First-principles data

With r²SCAN+rVV10, we obtain for a surface Hf atom (bonded to 5 O and N, and to O of the adsorbate; 1.2 Å below the adsorbate-free surface's top heavy atom) beside the adsorbed product of the step N-H* + MoO2Cl2 → N-MoO2Cl* + HCl on aminated (001)-oriented monoclinic HfO2 with surface densities of 3.8 nm⁻² for bridging NH2 and 3.8 nm⁻² for bridging OH (areal coverage of 0.95 per square nanometer) (remark: the surface is metastable, as it has a lower form; the product may have lower forms) a shortest bond length Hf-O of 1.97 Å, a longest bond length Hf-O of 2.24 Å, a bond length Hf-N of 2.19 Å and a bond length Hf-O (to the adsorbate) of 2.21 Å.